formula; system; method; remark; in-plane cation–anion polar displacement magnitude δ_∥ at the film center [Å]; absolute out-of-plane polar displacement of the cations with respect to the anions at mid-film [Å]
a free-standing (100) film of 6 cation layers cut from non-polar orthorhombic (Pbcn) ZrO2; indexed on a 5.0 × 5.6 × 5.2 Å cell, at +1.5% biaxial strain, bare; r2SCAN+rVV10; "not checked against measurements; the Pbcn crystal isn't quite a minimum"; 0.022; 0.000
unsupported (-101) nanosheet comprising 8 cationic layers of m-Hf0.5Zr0.5O2 (P21/c); Hf and Zr occupying alternate planes, relaxed in-plane cell vectors, as-cleaved areas used, adsorbate-free; r2SCAN+rVV10; not checked against measurements; 0.039; 0.000
unsupported (010) nanosheet comprising 6 cationic layers of m-HfO2 (P21/c); uncapped, biaxial strain: +3%; r2SCAN+rVV10; not checked against measurements; 0.104; 0.000